Computed values

HSE06 gives ordered FeTe0.75Se0.25S (Cm) a theoretical band gap of 0.00 eV. HLE17 predicts that MgHgPb2P4 (I-4) has a theoretical band gap of 0.00 eV. PBEsol gives IrPt2NiAl4 (Fmm2) a theoretical band gap of 0.00 eV. PBEsol predicts that a (110) slab of Sc2NiIn (P4/mmm) (4.5 Å thick film) has a theoretical band gap of 0.00 eV. N12 predicts that the (010) surface of Ca2CdAsBi (Cmc21) (8.1 Å film) has a theoretical band gap of 0.45 eV. HSE06 gives Ru2Ir3Zn (P4/mmm) a theoretical band gap of 0.00 eV. EV93 predicts that Fe2Co3Pt4 (C2/m) has a theoretical band gap of 0.00 eV. HISS predicts that a (11-20) film of SrAlSiH (around 8 angstroms thick, outermost hydrogen swapped out for fluorine) has a theoretical band gap of 1.42 eV.